Formula & Case & Functional & Remark & EB (bound if positive) relative to 2 separate interstitial F atoms at 5.0 Å in a-InGaZnO4, for EF = E_VBM(a-InGaZnO4) [eV] & Interstitial-F binding energy (positive if bound) relative to 2 separate F_i 5.0 Å into amorphous InGaZnO4, Fermi energy at the a-InGaZnO4 gap center [eV] & Binding energy relative to 2 separated F interstitials 5.0 Å deep in amorphous InGaZnO4 (positive for binding), with the Fermi level at the a-InGaZnO4 CBM [eV] \\
\hline
V_O with 2 added F near the a-HfO2/a-InGaZnO4 interface & in the amorphous InGaZnO4, 0.8 Å away from interface 1 & r2SCAN meta-GGA & one site in one model; a nearby site is lower; a lower state of another sort isn't counted; includes a wider rearrangement of the stack; a lower structure may be missing; not checked against measurements & 1.87 & 1.87 & 1.87 \\